First-principles data

GaSb (space group F-43m) doped with Se to 1.1×10²¹ cm⁻³ (6.25% substitution of Sb), ordered doping with neutral centers, lattice parameters constrained to undoped r2SCAN+rVV10 values, excluding spin-orbit coupling
functional: r2SCAN
remark: not checked against measurements; the Fermi level is uncertain; the sampled k-points may miss some valleys
E<sub>F</sub> relative to the CB edge: 0.808 eV

amorphous SiO<sub>2</sub> with 4.1 OH groups/nm², surface O atom (bonded to Si, and to Al of the adsorbate; 0.1 Å above the adsorbate-free surface's top heavy atom) beside the adsorbed product of the step O-H* + AlMe2(OiPr) → O-AlMe(OiPr)* + CH4, θ = 0.69 nm⁻²
functional: r²SCAN on r²SCAN+rVV10 geometries
remark: one small patch, and a learned potential made the glass; the surface is metastable, as it has a lower form; the product may have lower forms
ground-state partial charge on O from Bader analysis: -1.61 e
QTAIM charge of O in the presence of the core hole, including the hole's charge: -0.88 e

MoF<sub>3</sub>* dissociation to MoF<sub>2</sub>* + F* over the hexagonal MoSi<sub>2</sub>(10-11) surface with Si termination
functional: harmonic transition-state theory on RPBE//rev-vdW-DF2
remark: the saddle has no imaginary mode on a rigid slab; the path may not begin at the reactant's pose
log10 of the reverse rate constant in s⁻¹ at 300 °C, per site at unit coverages: 7.5

aqueous [GeOCl(OH)]²⁻ ion, trigonal-pyramidal coordination, total spin 0
functional: ωB97M-V/SMD//B3LYP-D4 with no outer waters
Ge–Cl Wiberg bond index: 0.31
Wiberg bond index between germanium and the oxo oxygen: 1.17
WBI(Ge–OH): 0.64

the reaction Cu(hfac)(vtms)* → Cu(CF3C(O)CC(CF3)O)(vtms)* + H* on Al-terminated θ-CuAl2(001) precovered with 1.6 CH3CH(CH2)CH3 per nm², 1.83 nm² cell, hfac: hexafluoroacetylacetonate, vtms: vinyltrimethylsilane, SiC5H12
functional: rev-vdW-DF2
remark: this method missed its lab check on clean surfaces' barriers; the layer has a lower arrangement that the search missed; the clean surface was searched harder than the layer; the clean surface's value is doubtful; it binds differently on the clean surface
transition-state energy relative to that on the clean surface, both referenced to the gas phase: 0.48 eV

Mo(N(CH<sub>3</sub>)<sub>2</sub>)4* → Mo(N(CH<sub>3</sub>)<sub>2</sub>)3* + N(CH<sub>3</sub>)<sub>2</sub>* step on O-covered Mo(321) (10.8 O atoms per nm²), 1.67 nm² surface supercell
functional: rev-vdW-DF2
remark: this method missed its lab check on clean surfaces' barriers; the barrier may be far too high, as the path may not begin at the reactant's lowest pose; the layer rearranges into a higher form than its reference, and a lower one may exist
apparent activation barrier, referenced to the gas-phase reactant: -2.65 eV

Mo adatom on pseudomorphic 2 ML Zn/Cu(100)
functional: r²SCAN+rVV10
remark: a lower site may have been missed; the adatom is metastable, as it's lower once it enters or rearranges the surface; the adatom is partly embedded, or the surface buckles under it; probably depends on the cell's size; functionals disagree on its spin; the added element's arrangement is assumed
adatom–surface-atom exchange energy: -1.978 eV

BPSG dielectric containing three boron and two phosphorus atoms per 14 silicon atoms (represented by Si<sub>28</sub>B<sub>6</sub>P<sub>4</sub>O<sub>75</sub>), reaction P=O + H2 → P(H)-OH of one molecule with one P=O bond, at one 1.46 Å bond picked as typical, with the attacked P bonded to 4 O, and the double bond's O to 1 P
functional: PBE0-D3(BJ) on r²SCAN+rVV10 geometries
remark: the same calculation in r2SCAN+rVV10 missed its lab check on reaction energies; the glass is a bond-switching model
ΔE<sub>r</sub> with respect to the isolated gas molecule and the empty glass host (exothermic if < 0): 0.50 eV

polar Pca2₁ orthorhombic ZrO<sub>2</sub>, film orientation (101), 0% biaxial strain, lowest unconstrained path located for switching 32 formula units
functional: LDA
remark: not checked against measurements; its saddle is one of uniform reversal
polarization switching barrier: 39.7 meV per formula unit

Si (Fd-3m), V on Si's site at the perfect screw dislocation, Burgers vector 1/2⟨110⟩, line along ⟨110⟩, core structure: glide set, reconstructed with a double period, one defect per 15.4 Å of line
functional: HSE06 on r²SCAN geometries
remark: the same calculation in r2SCAN missed its lab check
segregation energy to the dislocation with E<sub>F</sub> at VBM + 0.22 eV, sign chosen so that positive means attraction: 1.15 eV
segregation energy to the dislocation with E<sub>F</sub> at VBM + 0.95 eV, sign chosen so that positive means attraction: 1.01 eV

TaN (Fm-3m), free-standing 0.88 nm thick (100) film, 4 atomic layers, 300 K, current along [011]
functional: r2SCAN
remark: not checked against measurements
width-normalized ballistic conductance: 16.9 G₀/nm
conductance per unit cross-section in the ballistic limit: 1.49 ×10¹⁵ S/m²
ratio of ballistic conductance per cross-sectional area to that of the bulk: 0.906
conductivity ratio σ/σ<sub>bulk</sub> assuming equal, constant relaxation times: 0.804

one Cd atom on free-standing graphene with a 555-777 divacancy
functional: r²SCAN+rVV10
remark: not checked against measurements
out-of-plane migration barrier through the layer from the landing site: 6.93 eV

scission of surface-bound CH<sub>2</sub>CCH into surface-bound CH<sub>2</sub>C and CH on Pt(111)
functional: r²SCAN+rVV10//rev-vdW-DF2
remark: the same calculation in rev-vdW-DF2 missed its lab check; the barrier may be far too high, as the top wasn't joined to the reactant; no saddle, as the path falls straight to the products
top of the proposed energy profile, referenced to the adsorbed reactant: 1.01 eV

H-containing amorphous SiOCN (11 at.% H, simulated as Si<sub>40</sub>O<sub>40</sub>N<sub>18</sub>C<sub>10</sub>H<sub>14</sub>), reaction Si-N + CH3OH → Si-OCH3 + H-N of one molecule with one Si-N bond, search over bonds of this kind, lowest result
functional: PBE0-D3(BJ) on r²SCAN+rVV10 geometries
remark: the same calculation in r2SCAN+rVV10 missed its lab check on reaction energies; the glass is a bond-switching model
ΔE<sub>r</sub> with respect to the isolated gas molecule and the empty glass host (exothermic if < 0): -1.39 eV

epi-Si<sub>0.5</sub>Ge<sub>0.5</sub> on (001) Si with no strain relaxation, Ge atom (bonded to 1 Si at 2.41 Å and 2 Ge at 2.46 to 2.52 Å; 2.1 Å from the defect's centre; 6.2 Å into the Si0.5Ge0.5 from the interface) at a Si vacancy (charge -1; spin moment 1 μB; 4.9 Å into the Si0.5Ge0.5 from the interface) in a stack
functional: HSE06
remark: one small model of the interface
ground-state Ge partial charge from intrinsic atomic orbitals: -0.14 e

pristine GaAs(110), C atom (bonded to H, 2 C and Zr; one of 5 alike) of intact adsorbed ZrCp(NMe2)3, θ = 0.74 nm⁻²
functional: r²SCAN+rVV10
C–H bond length: 1.08 angstrom
shortest C-C bond distance: 1.41 angstrom
max. C-C bond distance: 1.42 angstrom
C–Zr bond length: 2.52 angstrom
height above the topmost non-hydrogen atom of the adsorbate-free surface: 3.0 angstrom

reaction AlH(iPr-amd)* → AlH* + iPr-amd* on Al-terminated Ni2Al3(10-11), iPr-amd: N,N'-diisopropylacetamidinate
functional: r²SCAN+rVV10//rev-vdW-DF2
remark: the same calculation in rev-vdW-DF2 missed its lab check
forward activation barrier from the adsorbed reactant: 1.42 eV

amorphous oxide of Ga and Zn in the atomic ratio 2:1, Zn atom (neighbours O at 1.98, 2.00 and 2.01 Å; H at 1.63 Å; nearest metal Ga at 2.77 Å; 1.63 Å from the defect) at interstitial H (charge -1; as H on metal; nearest metals Zn at 1.6 Å, Ga at 1.8 Å, Ga at 2.9 Å, Zn at 3.1 Å and Zn at 3.2 Å)
functional: r2SCAN
remark: such values missed their lab check; a learned potential made the glass; usually not the lowest form at this charge
⁶⁷Zn C_Q: 17.9 MHz
quadrupole asymmetry parameter η: 0.75

bare Al(111), band of the Al-C stretch of C bonded to Al and O (one mode per cell) at the reacting site after the step Ru(dmbd)(CO)3 → Ru(dmbd)(CO)2* + CO* (dmbd = 2,3-dimethylbutadiene), 1.1 nm² cell
functional: rev-vdW-DF2
remark: such values missed their lab check in r2SCAN+rVV10; the product may have lower forms
ν̃_harm: 392 1/cm

C<sub>2</sub>H<sub>4</sub>/β-Si<sub>3</sub>N<sub>4</sub>(0001) (clean surface), molecularly adsorbed at 0.67 per nm²
functional: r²SCAN+rVV10
remark: not checked against measurements; the surface is metastable, as it has a lower form
E<sub>ads</sub> (negative for stable adsorption): -2.73 eV

hafnium zirconate (Pc), Ta at the Hf position (Ta<sub>Hf</sub>), polar orthorhombic phase, Hf and Zr in alternate (001) planes, charge 0, spin 1/2, about C1 symmetry, nucleus: Zr with 7 O at 2.04 to 2.26 Å, 3.46 Å from the atom with the most spin
functional: PBEsol on HSE06 geometries
remark: hardly checked against measurements for such a metal; the isotropic part lacks core polarization
anisotropic component (A∥ − A<sub>iso</sub>)/2 of the ⁹¹Zr hyperfine tensor: -0.62 MHz

N on O's site near the interface of SiO2 on Si3N4, 5.2 Å into the amorphous SiO2 from interface 2, at a site bonded to 2 Si, Fermi level at the VBM of amorphous Si3N4, against N2 molecules and O2 molecules
functional: HSE06
remark: one site in one model; not converged with the cell's size; not checked against measurements
formation energy, charge state -1: 6.14 eV

W diffusion along the (11-21)[1-100] symmetric tilt grain boundary in hcp Ru
functional: RPBE
remark: the same calculation in r2SCAN missed its lab check
Arrhenius activation energy for diffusion along [1-100], including any point-defect formation term: 3.05 eV
Arrhenius activation energy for diffusion along [11-2-6], including any point-defect formation term: 3.05 eV
activation energy difference relative to bulk diffusion, along the easiest direction: -1.85 eV
lowest grain-boundary diffusion activation energy relative to bulk, including the segregation energy: -2.00 eV

m-hafnium(IV) oxide, Sc–vacancy complex (Sc<sub>Hf</sub>–V<sub>O</sub>), 4-fold Hf-coordinated O site, mean distance 2.20 Å, total magnetic moment 1 μB for q = 0 and 0 μB for q = -1, metastable configuration for q = 0
functional: HISS
generalised configuration coordinate offset ΔQ between the 0 and -1 charge states: 2.81 amu^½ Å
ΔR<sub>max</sub> between charge states 0 and -1: 0.11 angstrom